First-principles data

Formula; Space group; Method; ΔE_mix vs. I-42d HgSnAs2 and I-42d ZnSnAs2 [meV atom⁻¹]
Sn2HgZnAs4; No. 82; hybrid DFT (HSE06); 6.205